Crystal, Space group, System, Theory, Remark, Result
monoclinic Ge4Se3Te, No. 11, "2D sheet, 2 monolayers", r2SCAN+rVV10, -, cleavage energy Ecl 0.5 J m⁻²
rhombohedral Y2NO, No. 166, "Cl_N, 1 of 7 replaced", r²SCAN, -, lattice constant a 3.456 Å; length of lattice vector c 16.93 Å; average distance from the dopant site to its 6 nearest neighbors 2.586 Å; relative change in mean atomic volume 2.707 %
tetragonal In4P2AsSb, No. 82, -, OFR2, -, calculated E_LUMO − E_HOMO 0.135 eV
rhombohedral lanthanum chromium arsenide (LaCrAs2), No. 166, "(11-20) surface, 6.0 Å thick film", HSEsol, doubtful: it includes the strain energy of another functional's geometry, γ_surf 1.2 J m⁻²
trigonal Ce2O2S, No. 164, "(11-20) surface, 3.9 Å thick film", MS0, doubtful: it includes the strain energy of another functional's geometry, γ_surf 0.8 J m⁻²
monoclinic Ir2Sb2SeS, No. 4, -, HSE06, -, calculated energy band gap 2.0 eV
hexagonal Zr3Ti3Ge2P, No. 189, "V_Ge[0], 27-atom supercell", PBEsol, -, density of states N(E) averaged over approximately EF ± 0.4 eV 0.638 states/eV per atom
cubic V3Ru intermetallic, No. 225, "(110) surface, 10.4 Å thick film", mBEEF, -, electron work function 4.6 eV